First-principles data

r2SCAN meta-GGA run on Ti3PdO (I4/mcm) finished: elongation of the equilibrium crystal shape = 1.08, flatness of the crystal's equilibrium form = 1, area fraction of the dominant facet family in the Wulff shape = 32.2 %, mean surface energy of the equilibrium morphology = 2.02 J/m2, 5 nm particle formation energy = -1.197 eV per atom, Wadell sphericity of the Wulff polyhedron = 0.98
r2SCAN meta-GGA run on HfNbC (Pnma, #62) finished: elongation of the equilibrium crystal shape = 1.04, flatness of the crystal's equilibrium form = 1.115, area fraction of the dominant facet family in the Wulff shape = 34 %, mean surface energy of the equilibrium morphology = 2.55 J/m2, 5 nm particle formation energy = -0.335 eV per atom, Wadell sphericity of the Wulff polyhedron = 0.95